Calculated properties

Task: estimate the HSE06 result for Ca on Ga's site next to Mg on Ga's site in β-Ga2O3 [C2/m] (in its lowest form at each charge) (remark: the pair may not be bound; the supercell may bias an open shell's anisotropy; not checked against measurements).
Answer: gradient of formation energy against tensile biaxial strain, (001) plane, charge -1, p-type limit (EF at VBM) -298 meV/% and rate of change of formation energy with axial tensile strain, stress applied along [100] only, charge -1, electron chemical potential at the valence band maximum -68 meV/%

Q: What does DD-r2SCAN give for Al on Si's site next to a vacancy of O in ZrSiO4 [I41/amd] (in its lowest form at each charge) (remark: the supercell may bias an open shell's anisotropy; not checked against measurements)?
A: The gradient of formation energy against tensile biaxial strain, (001) plane, charge +2, p-type limit (EF at VBM) is -105 meV/%, the strain derivative of the defect formation energy for uniaxial stress along [100] (tensile strain positive), charge state +2, EF at the VBM, minimum over defect orientations is -69 meV/% and the max. dE_f/dε over orientations (uniaxial stress ∥ [100], tensile ε > 0, q = +2, EF = E_VBM) is -31 meV/%.